Si(100)-(2×1):H with one H per dimer atom, reaction TiI4 → TiI3* + I* (opening one of the surface's Si-Si bonds), 1.18 nm² supercell, gas pressure 10 Pa
functional: transition-state theory on HSE06-D3(BJ)//r2SCAN+rVV10
remark: r2SCAN+rVV10 missed its lab check on sticking probabilities; the product can fall back, so it assumes a further step that takes 1 s; with estimated vibrations
log10(net TOF / s⁻¹) at 150 °C, without competing reactions: -14.6
log10(net TOF / s⁻¹) at 250 °C, without competing reactions: -14.6
log10(net TOF / s⁻¹) at 350 °C, without competing reactions: -14.6
log10(net TOF / s⁻¹) at 450 °C, without competing reactions: -14.5

pristine (100) face of TiN, ordered monolayer of the carboxylic acid C11H5F17O2 (R-COOH → RCOO* + ½ H2, R = 1H,1H,2H,2H-perfluorodecyl)
functional: r2SCAN+rVV10 on rev-vdW-DF2 geometries
remark: this kind of calculation missed its lab check
packing density with the lowest energy per molecule among 2.8, 3.2 and 3.74: 3.74 molecules/nm²

Mo3Al [Pm-3n], vacancies created by randomly removing Al atoms, 6.2 defects per 100 lattice sites, i.e. 25% of the Al sublattice
functional: DFT (PBEsol)
root-mean-square displacement of atoms from their ideal lattice positions: 0.06 Å
largest principal strain against the perfect crystal at equal volume (in any cell, uncertain by up to 2 points): 0.2 %

a-SiO2 terminated by OH at an areal density of 4.1 nm⁻², band of the symmetric N-C stretch of CH3 bonded to N (mixed with the rock of CH3 bonded to N; one mode per cell) at the reacting site after the step O-H* + O-Hf(C5H5)(NMe2)2* → (O)2Hf(C5H5)(NMe2)* + HNMe2 (earlier: HfCp(NMe2)3 binds at O-H and loses NMe2 as HNMe2), cell area 1.5 nm²
functional: r2SCAN+rVV10
remark: not checked against measurements; one small patch, and a learned potential made the glass; the product may have lower forms
IR band intensity per simulation cell (electric field along the surface normal): 23 km/mol

β-Si3N4(0001) with 6.0 OH and 6.0 NH per nm², bis(acetylacetonato)dioxomolybdenum adsorbed, 1.50 nm² cell
functional: r2SCAN+rVV10
remark: the slab has a lower form
d_min(O_molecule–H_surface): 1.84 Å
Q_Bader(adsorbate): 0.03 e

Ru(C2H4)Cp(CO)2 adsorbed on Ru(10-11)
functional: optB88-vdW//rev-vdW-DF2
remark: the same calculation in rev-vdW-DF2 missed its lab check; a ligand is bound by another atom than usual; some starts fell apart, so it may be short-lived
formation energy ΔE_f with respect to solid ruthenium and gaseous CH4, H2O and H2: 6.57 eV

gas-phase transition structure for the formation of Si(CH3)(OSiH3)2(OSi(CH3)3) and CH3OH from Si(CH3)3(OCH3) and Si(OH)(CH3)(OSiH3)2, singlet path; second reactant: a molecular model of a silanol beside a methyl; surface modeled: a low-k organosilicate
functional: ωB97X-D3(BJ)
imag. freq. (abs. value): 260 cm^-1
total Hirshfeld charge of the reactant 1 fragment: 0.17 e

gaseous Cr(PF3)4
functional: ωB97M-V//PBE0-D3(BJ)
ground-state spin multiplicity (2S+1): 1

gas-phase reaction GeH2Cl2 → GeHCl2 + H
functional: a collision-limit estimate on PBE0-D3(BJ)
remark: not checked against measurements
log10 k_∞ (s⁻¹), upper bound, 200 °C: -18.5
log10 k_∞ (s⁻¹), upper bound, 300 °C: -12.3
log10 k_∞ (s⁻¹), upper bound, 400 °C: -7.9

adlayer of MeCp on Sc/Si-terminated ScSi(010) (axes c < a < b), surface cell area 1.16 nm²
functional: rev-vdW-DF2
remark: not checked against measurements
mean reaction energy per adsorbate for forming the adlayer from CH4(g) and H2(g), at 0.9 nm⁻²: 4.27 eV
mean reaction energy per adsorbate for forming the adlayer from CH4(g) and H2(g), at 1.7 nm⁻²: 4.24 eV
mean reaction energy per adsorbate for forming the adlayer from CH4(g) and H2(g), at 2.6 nm⁻²: 4.51 eV
mean reaction energy per adsorbate for forming the adlayer from CH4(g) and H2(g), at 3.4 nm⁻²: 4.87 eV
mean reaction energy per adsorbate for forming the adlayer from CH4(g) and H2(g), at 4.3 nm⁻²: 5.29 eV

SrCo2Al9 [P6/mmm], cell and coordinates from the r²SCAN meta-GGA
functional: LAK
ballistic-limit conductance per cross-sectional area, current crossing the (0001) plane: 0.265 ×10¹⁵ S/m²
ballistic-limit conductance per cross-sectional area, current crossing the (10-10) plane: 0.183 ×10¹⁵ S/m²
ballistic-limit conductance per cross-sectional area, current crossing the (11-20) plane: 0.180 ×10¹⁵ S/m²
ballistic-limit conductance per cross-sectional area, current crossing the (10-11) plane: 0.258 ×10¹⁵ S/m²

amorphous In-Ga oxide (In:Ga = 3:1), In atom (bonded to 5 O; 3.77 Å from the defect) at an O vacancy holding two H (charge +2; as one H on metal and a hydroxyl; the missing O was bonded to 2 In and 2 Ga; nearest metals Ga at 2.0 Å, In at 2.2 Å, Ga at 2.2 Å, In at 2.7 Å and Ga at 3.4 Å)
functional: LAK on r2SCAN geometries
remark: such values missed their lab check, which had only other elements; a learned potential made the glass; the sign means little, as η is near 1
nuclear quadrupole interaction constant C_Q(¹¹⁵In): 213 MHz

NiAl [Pm-3m], interstitial F, most stable site, F next to 2 Al and 2 Ni, F taken from F2 gas
functional: RPBE on rescaled r2SCAN geometries
remark: not checked against measurements
solution energy E_sol excluding zero-point energy: 0.40 eV
dissolution energy with r2SCAN zero-point correction: 0.43 eV

CH2CHCCH adsorbed on the Co/Si-terminated CoSi2(110) surface
functional: r2SCAN+rVV10//rev-vdW-DF2
remark: the same calculation in rev-vdW-DF2 missed its lab check on binding energies
harmonic ΔG_ads at 200 °C, 10 Pa: -1.61 eV
harmonic ΔG_ads at 300 °C, 10 Pa: -1.30 eV
harmonic ΔG_ads at 400 °C, 10 Pa: -1.00 eV

baddeleyite-type HfO2, C_i, net spin moment: 1 μB for charge +1, 0 μB for charge 0
functional: DD-r2SCAN
remark: such values missed their lab check
structural relaxation energy of the q = +1 state from the atomic positions of the q = 0 state: 1.57 eV
dimensionless Huang–Rhys coupling constant S for the defect relaxing in charge state +1 from its charge 0 geometry: 39
accepting-mode phonon energy ħΩ for charge state +1, along the +1/0 configuration coordinate: 36 meV
structural relaxation energy of the q = 0 state from the atomic positions of the q = +1 state: 1.60 eV
dimensionless Huang–Rhys coupling constant S for the defect relaxing in charge state 0 from its charge +1 geometry: 33
accepting-mode phonon energy ħΩ for charge state 0, along the +1/0 configuration coordinate: 45 meV

GaN (wurtzite), Sr content 25% and Ge content 25% of cation sites, fully relaxed, single Ga24Sr12Ge12N48 SQS, single domain
functional: r2SCAN+rVV10
remark: this method missed its lab check; the gap is narrow, which makes responses unsure
d33: 5.4 pm/V
d31: -2.2 pm/V
d15: -2.9 pm/V
effective piezoelectric coefficient d33,f of a clamped film along c: 3.80 pm/V